crystal & space group & system & method & result \\
\hline
ordered ZnS$_{0.8}$Te$_{0.2}$ & R3m & - & Stillinger-Weber (force field) & arithmetic mean of the Voigt and Reuss shear moduli 34.93 GPa; VRH-averaged elastic modulus E 94.45 GPa; elastic tensor component C$_{11}$ 185.9 GPa; elastic tensor component C$_{12}$ 93.67 GPa; elastic tensor component C$_{13}$ 72.27 GPa; elastic tensor component C$_{33}$ 130.9 GPa \\
ordered W$_{0.5}$Mo$_{0.5}$S$_{2}$ & - & free-standing 2D crystal & DFT (PBEsol) & EA 4.05 eV \\
MgZnZr4O10 & Amm2 & - & r2SCAN meta-GGA & arithmetic mean of the Voigt and Reuss shear moduli 57.29 GPa; VRH-averaged elastic modulus E 153.3 GPa; Poisson's ratio (Hill) 0.338; longitudinal sound velocity v$_{l}$ (polycrystalline) 7.043 km s⁻¹; transverse sound velocity v$_{t}$ of the polycrystalline aggregate 3.486 km s⁻¹ \\
BiSbIBr$_{5}$ & - & free-standing 2D crystal, ε$_{biax}$ = +1.5% in plane & DFT (PBE) & strain energy 1.239 meV atom⁻¹; mean normal membrane stress (tension positive) 0.242 N/m \\